* Pt(MeCp)Me3 adsorbed on bare Cu2O(111), molecularly adsorbed at 0.81 per nm²: ωB97M-V//r²SCAN+rVV10 (remark: not checked against measurements; partly dissociated, with a bond stretched by over 18%) binding energy to the surface (negative if bound) -1.58 eV
* monoclinic Hf<sub>0.5</sub>Zr<sub>0.5</sub>O<sub>2</sub> (P21/c) with uncompensated O vacancies on 1.56% of O sites, film constrained in plane to the (111) net of the polar phase, biaxially strained by -2%, own lowest-energy orientation, alloy modeled by one Hf<sub>16</sub>Zr<sub>16</sub>O<sub>63</sub> SQS: DFT-LDA (remark: not checked against measurements; the monoclinic phase is strongly distorted) ΔE relative to the polar Pca2_1 film 23.6 meV per formula unit
* α-cristobalite SiO<sub>2</sub>(101) slab bearing 4.9 single silanols (≡Si-OH) per square nanometer of surface, band of the skeletal bend at CH bonded to two C and Ru (mixed with the bend of CH bonded to two C and Ru; skeletal bend at Ru bonded to five C and two O; the higher in wavenumber of 2 such; one mode per cell) at the reacting site before the step O-Ru(C5H5)* + H2O + H2O → O-Ru(OH)* + CpH + H2O (earlier: RuCp2 binds at O-H and loses Cp as CpH), in-plane cell area of 1.6 nm²: GGA-PBEsol (remark: not checked against measurements; rough, from few k-points) IR intensity per cell summed over both in-plane directions 14 km/mol
* H<sub>2</sub>O* → OH* + H* (MnP-type RhSi(011), b < a < c, Si-terminated, precovered with 12.6 Si nm⁻²), in-plane cell area 1.58 nm²: rev-vdW-DF2 (remark: this method missed its lab check on clean surfaces' barriers; the surface itself rearranges; the layer rearranges into a higher form than its reference, and a lower one may exist; the search may have missed a lower arrangement of the layer) activation barrier relative to the adsorbed reactant 0.17 eV, reverse reaction barrier with respect to separately adsorbed products 1.23 eV, transition-state energy relative to the gas-phase reactant -0.28 eV, ΔE<sub>TS</sub> relative to the clean surface (gas-phase reference for both) 0.08 eV
* a-InGaO (In:Ga = 1:5), In atom (bonded to 6 O; 2.83 Å from the defect) at interstitial H (charge -1; as H on metal; nearest metals Ga at 1.5 Å, Ga at 2.6 Å, Ga at 2.7 Å, In at 2.8 Å and Ga at 3.1 Å): HSE06 on r²SCAN geometries (remark: such values missed their lab check, which had only other elements; a learned potential made the glass; usually not the lowest form at this charge; includes a lasting rearrangement of the glass) nuclear quadrupole interaction constant C_Q(¹¹⁵In) -157 MHz
* GaAlAs<sub>2</sub> (space group P-4m2) with 12.5% of the Ga atoms replaced by Mg (1.4×10²¹ cm⁻³), ordered alloy, periodically repeated neutral dopants, lattice constants fixed at the undoped r2SCAN values, no SOC: TASK on r²SCAN geometries (remark: the same calculation in HSE06 missed its lab check) rigid-band optical effective mass of the undoped host along the c axis at the same hole density 0.503 mₑ, Drude optical mass transverse to c for the rigid valence bands of the undoped host with the same number of holes 0.503 mₑ
* gaseous GeCl3(OiPr), name: trichloro(isopropoxy)germane: G0W0@ωB97X-D3(BJ)//ωB97X-D3(BJ) (remark: not checked against measurements) binding energy of occupied level 16 counted down from the HOMO, degenerate levels counted once 22.9 eV, binding energy of occupied level 17 counted down from the HOMO, degenerate levels counted once 25.0 eV, binding energy of occupied level 18 counted down from the HOMO, degenerate levels counted once 25.3 eV, binding energy of occupied level 19 counted down from the HOMO, degenerate levels counted once 26.5 eV, binding energy of occupied level 20 counted down from the HOMO, degenerate levels counted once 31.3 eV
* CdTe, Pb<sub>Cd</sub> center, net magnetization 0 μB (q = +2), 1 μB (q = +1): HISS (remark: this method missed its lab check) double donor level (+2/+1) above E<sub>v</sub> 0.20 eV, double donor level (+2/+1) below E<sub>c</sub> 1.65 eV
* the reaction N2H4* → 2 NH2* on Mo(321) precovered with 1.2 PhEt per nm², 1.67 nm² cell, PhEt: ethylbenzene: rev-vdW-DF2 N···N distance in the TS, breaking bond 1.68 Å, rigid-slab imaginary frequency at the first-order saddle point, given as a positive number 539 cm-1, net QTAIM charge on the adsorbate in the transition state -0.14 e, ZPE(TS) − ZPE(reactant state) -0.08 eV
* perovskite SrZrO<sub>3</sub> with 1 Mg and 2 Ta both substituting for Zr per 8 formula units, most stable configuration found, fully relaxed (zero stress), space group P-1, a ≤ b ≤ c in pseudocubic setting, single domain, clamped, 0 K: DFT-LDA (remark: not checked against measurements) effective dielectric constant along the b axis over a ±1 MV/cm field range 37.4, b-axis polarization induced by an electric field of 1 MV/cm 3.22 μC cm⁻², W<sub>st</sub> (1 MV/cm, E ∥ b) 1.61 J/cm³
* Re(0001) (clean surface), ordered monolayer of the amine C18H39N (R-NH2 → RNH2*, R = octadecyl), 4.36 molecules/nm², 2 per cell: r²SCAN+rVV10 on rev-vdW-DF2 geometries (remark: not checked against measurements) energy of reaction per attached molecule starting from the unfunctionalised substrate and the gas (negative if downhill) -2.50 eV, work function of the bare surface 5.17 eV
* AlSb (space group F-43m), I on Sb's site, with the pure elements as reservoirs: rev-vdW-DF2 with HSE06 band edges (remark: not checked against measurements) defect formation energy at mid-gap 1.56 eV, energetically most favorable charge state, Fermi level halfway between VBM and CBM 2 e
* reaction Hf(MeCp)N* → Hf(MeCp)* + N* on Hf/N-terminated HfN(100): RPBE//rev-vdW-DF2 (remark: the saddle has no imaginary mode on a rigid slab) activation barrier relative to the adsorbed reactant 2.39 eV
* Ba-doped antipolar orthorhombic Pbca Hf<sub>0.5</sub>Zr<sub>0.5</sub>O<sub>2</sub> with 3.12% Ba on the cation sites and 1.56% charge-compensating O vacancies on the O sites, film constrained in plane to the (001) net of the polar phase, biaxially strained by -2%, own lowest-energy orientation, alloy modeled by one Zr<sub>16</sub>Hf<sub>15</sub>BaO<sub>63</sub> SQS: r²SCAN+rVV10 mean q<sub>B</sub>(Ba) 1.54 e, mean q<sub>B</sub>(Hf) 2.72 e, mean q<sub>B</sub>(Zr) 2.68 e, mean q<sub>B</sub>(O) -1.35 e
* amorphous In-Ga-Zn oxide (In:Ga:Zn = 5:1:6), metal atom (of those within 4 Å) whose 1s level changes most at interstitial H (charge +1): HSE06 on r²SCAN geometries (remark: such values missed their lab check, which had only other elements; a learned potential made the glass; some sites include a lasting rearrangement of the glass) ¹¹⁵In C_Q magnitude (mean of 13 In sites) 237 MHz, lower end of the range of ¹¹⁵In C_Q magnitudes at 13 indium sites 134 MHz, ¹¹⁵In C_Q magnitude (max. of 13 In sites) 362 MHz, ¹¹⁵In C_Q magnitude std. dev. (1σ, 13 In sites) 67 MHz
* B1 PbSe, Zn<sub>Pb</sub> center: HSE minimum Zn–Se interatomic distance in charge state 0 2.53 Å, Zn dopant offset from the lattice site at q = 0 0.65 Å